Calculated properties

gas-phase protolysis Ru(acac)2(CO)2 + HCOOH → Ru(HCOO)(acac)(CO)2 + Hacac, Hacac: acetylacetone (enol), acac: acetylacetonate
functional: ωB97X-D3(BJ)
Ru-O distance (new bond in the first product): 2.10 Å
Ru-O Mayer bond order (new bond in the first product): 0.95
Hirshfeld charge on the Ru in the first product: 0.46 e
H-O distance (new bond in the second product): 1.01 Å
H-O Mayer bond order (new bond in the second product): 0.86